formula  symmetry  method  remark  electron band mass [mₑ]
Al4PAs3  Pm  revPBE  doubtful  0.30
ordered InGa0.5Al1.5PN2  P1  PBE  -  0.16
Cu3TaS2Te2  Cmm2  PBE  -  1.00
ordered GeS0.5Se0.5  P21/m  rev-vdW-DF2  -  0.26